First-principles data

r²SCAN predicts that Sn3SeTe2 [P3m1] (P3m1 order with 33% unlike pairs) has an energy relative to the P-3m1 ordering with 33% unlike pairs of -7.021 meV per atom.